Q: What does HSE06 give for Mo5Si2N4Te6S2 (P3)?
A: The calculated band gap is 1.47 eV.

Q: What does HSE06 give for NiW2S6 (P-3m1)?
A: The calculated band gap is 0.44 eV.